Crystal, Symmetry, Case, Functional, E_vac − E_VBM [eV]
monoclinic BaMoO4(010) surface, C2/m, "outermost layer half a layer of O, subsurface Ba, Mo (out of MoO2), 2 O (out of MoO2), half a layer of O and Ba2Mo2O4, from the bulk band edges", HSE06, 8.02
orthorhombic C3H10N2TeZn(100) surface, Pbcm, "outermost layer H, subsurface CH2, from the bulk band edges", r2SCAN+rVV10, 4.04